Zn3Al2S5Se (R3), +2% biaxial strain in the (0001) plane; r²SCAN; onset energy of strong light absorption (abs. coeff. 10/μm): 4.000 eV; optical reflectance for 589 nm light: 17.29 %; refractive index at a wavelength of 589 nm: 2.424; k (589 nm): 0.000; refractive index at a wavelength of 193 nm: 2.449; k (193 nm): 1.647
PbBi2Ta2O9 (I4/mmm); r²SCAN; onset energy of strong light absorption (abs. coeff. 10/μm): 3.960 eV; optical reflectance for 589 nm light: 19.40 %; refractive index at a wavelength of 589 nm: 2.574; k (589 nm): 0.000; refractive index at a wavelength of 193 nm: 2.385; k (193 nm): 1.909
Ca4HfPtO8 (P2/m); r²SCAN; onset energy of strong light absorption (abs. coeff. 10/μm): 3.708 eV; optical reflectance for 589 nm light: 14.33 %; refractive index at a wavelength of 589 nm: 2.218; k (589 nm): 0.029; refractive index at a wavelength of 193 nm: 2.152
CsRbK2Sr4Bi4 (I4mm); DD-PBE0; onset energy of strong light absorption (abs. coeff. 10/μm): 2.159 eV; optical reflectance for 589 nm light: 28.30 %; refractive index at a wavelength of 589 nm: 3.213; k (589 nm): 0.418; refractive index at a wavelength of 193 nm: 1.083; k (193 nm): 1.078
LiAgAl2Sn2Se8 (Imm2), +1.5% uniaxial strain along [001], other dimensions held; GGA-PBEsol; onset energy of strong light absorption (abs. coeff. 10/μm): 2.091 eV; optical reflectance for 589 nm light: 29.53 %; refractive index at a wavelength of 589 nm: 3.306; k (589 nm): 0.473; refractive index at a wavelength of 193 nm: 1.603; k (193 nm): 2.076
InTeO3H (P-1); r²SCAN; onset energy of strong light absorption (abs. coeff. 10/μm): 3.610 eV; optical reflectance for 589 nm light: 14.55 %; refractive index at a wavelength of 589 nm: 2.233; k (589 nm): 0.001; refractive index at a wavelength of 193 nm: 2.103; k (193 nm): 1.311
α-PbO2-type SnO2 (Pbcn), +2.4% uniaxial strain along [001], other dimensions held; LAK; onset energy of strong light absorption (abs. coeff. 10/μm): 4.277 eV; optical reflectance for 589 nm light: 11.54 %; refractive index at a wavelength of 589 nm: 2.029; k (589 nm): 0.003; refractive index at a wavelength of 193 nm: 2.184; k (193 nm): 0.482 [measured: unstrained SnO2 (P42/mnm): refractive index = 2 (at 589 nm)]
Mg3Al2P4 (C2/c); optB86b-vdW; onset energy of strong light absorption (abs. coeff. 10/μm): 2.769 eV; optical reflectance for 589 nm light: 32.56 %; refractive index at a wavelength of 589 nm: 3.657; k (589 nm): 0.033; refractive index at a wavelength of 193 nm: 1.222; k (193 nm): 2.685